Calculated properties

[PET-OMat-S (machine-learned potential)] Ga2InSb3 (space group P3m1): bulk modulus = 40 GPa
[MACE-MPA-0 (machine-learned potential)] GaIr3 (space group Pm-3m): bulk modulus = 295 GPa